compound & system & theory & remark & result \\
\hline
am-InGaZnO$_4$ & O atom (bonded to 2 Ga and 1 Zn; 2.71 Å from the defect) at interstitial H (charge +1; as a hydroxyl; nearest metals Zn at 2.3 Å, Zn at 2.6 Å, Zn at 2.6 Å, Zn at 2.7 Å and Ga at 2.8 Å) & DFT-r2SCAN & such values missed their lab check; a learned potential made the glass & oxygen-17 quadrupolar coupling C_Q 5.22 MHz; η$_Q$ 0.80 \\
the gas-phase reaction MgCpH → MgCp + H & - & a collision-limit estimate on r²SCAN-D4//PBE0-D3(BJ) & not checked against measurements & log10(k∞,max/s⁻¹) at 200 °C -15.2; log10(k∞,max/s⁻¹) at 300 °C -9.7; log10(k∞,max/s⁻¹) at 400 °C -5.8 \\